Simulation summary

r2SCAN+rVV10 predicts that an O atom (bonded to C and Nb; one of 5 alike) of intact adsorbed Nb(OEt)5 on (101) face of alpha-cristobalite SiO2 carrying 4.9 hydroxyls per square nanometre as single silanols (coverage = 0.61/nm2) has a bond length O-C of 1.40 Å, a bond length O-Nb of 1.91 Å and a height above the adsorbate-free surface's top heavy atom of 2.6 Å.